DFT results

| crystal | symmetry | theory | result |
|---|---|---|---|
| Fe5Rh6Cu | Cmmm, orthorhombic | r2SCAN with spin–orbit coupling | anisotropy constant K 0.26 MJ/m³; magnetocrystalline anisotropy field μ₀H_A 0.39 T |
| RuOF2 | Pca21 | r2SCAN with spin–orbit coupling | anisotropy constant K 1.56 MJ/m³; MCA energy 0.44 meV per magnetic atom |
| NiPd4Cu4 | I4/mmm, tetragonal | r2SCAN with spin–orbit coupling | anisotropy constant K -0.14 MJ/m³; MCA energy -0.10 meV per magnetic atom |
| V4Cr3Ni | Pmmm | r2SCAN with spin–orbit coupling | anisotropy constant K 0.11 MJ/m³; MCA energy 0.010 meV per magnetic atom |
| Mn2Pt9Zn | P4/mmm, tetragonal | r2SCAN with spin–orbit coupling | anisotropy constant K -0.48 MJ/m³; MCA energy -0.27 meV per magnetic atom |
| ScRu4ZnGa2 | P4/mmm, tetragonal | r2SCAN with spin–orbit coupling | anisotropy constant K 0.012 MJ/m³; MCA energy 0.0021 meV per magnetic atom |
| Ti2VAu | P4/mmm | r2SCAN with spin–orbit coupling | anisotropy constant K -0.12 MJ/m³; MCA energy -0.047 meV per magnetic atom |
| Ni6ZnIn | P4/mmm, tetragonal | r2SCAN with spin–orbit coupling | anisotropy constant K 0.014 MJ/m³; MCA energy 0.0014 meV per magnetic atom |
| Ni2MnIn | I4/mmm, tetragonal | r2SCAN with spin–orbit coupling | anisotropy constant K -0.52 MJ/m³; MCA energy -0.059 meV per magnetic atom |
| FeAgAl2 | P4/mmm, tetragonal | r2SCAN with spin–orbit coupling | anisotropy constant K 0.092 MJ/m³; MCA energy 0.032 meV per magnetic atom |
| Ti4MnCo5 | P4/mmm, tetragonal | r2SCAN with spin–orbit coupling | anisotropy constant K -0.37 MJ/m³; MCA energy -0.050 meV per magnetic atom |
| Ni7Rh2Cu | P-1, triclinic | r2SCAN with spin–orbit coupling | anisotropy constant K 0.27 MJ/m³; MCA energy 0.021 meV per magnetic atom; magnetocrystalline anisotropy field μ₀H_A 0.95 T; magnetic hardness parameter κ 0.82; theoretical (BH)_max 100 kJ/m³ |
| CrRh2Pt | I-4m2, tetragonal | r2SCAN with spin–orbit coupling | anisotropy constant K -4.84 MJ/m³; MCA energy -1.7 meV per magnetic atom |
| Zr2Fe3Co | R-3m | r2SCAN with spin–orbit coupling | anisotropy constant K 0.43 MJ/m³; MCA energy 0.060 meV per magnetic atom; magnetocrystalline anisotropy field μ₀H_A 1.2 T; magnetic hardness parameter κ 0.80; theoretical (BH)_max 167 kJ/m³ |
| epsilon-FeSi | P213 | r2SCAN with spin–orbit coupling | anisotropy constant K 0.47 MJ/m³; MCA energy 0.064 meV per magnetic atom |
| Fe2Rh4Ir3 | C2/m, monoclinic | r2SCAN with spin–orbit coupling | anisotropy constant K 1.83 MJ/m³; MCA energy 0.70 meV per magnetic atom |